Calculated properties

When MoPBr (P-6m2) (at 3 GPa) is calculated with DFT-LDA, the electronic DOS in a window of about ±0.2 eV centered on the Fermi energy is 0.783 states/eV per atom.

We ran MACE-MPA-0 (machine-learned potential) on CoFe2Ni (P4/mmm) and found that its V/N is 11 Å^3/atom.

We ran PBE+D3(BJ) on BiAuS2 (P3m1) and found that its V/N is 26 Å^3/atom.

As measured, PbTiO3 (P4mm) has an electronic permittivity of 6.25. We ran GGA-PBEsol on tetragonal PbTiO3 (P4mm) and found that its lowest zone-center optical phonon frequency (negative if imaginary) is 89.33 cm⁻¹ and its one-third of the trace of the high-frequency dielectric tensor is 7.186.